Benchmark for CaZn13 (Fm-3c)

Formation energy
- calculated, r²SCAN: -0.189 eV/atom
- measured: -240 kJ/mol, or -0.178 eV/atom (formation enthalpy, D23)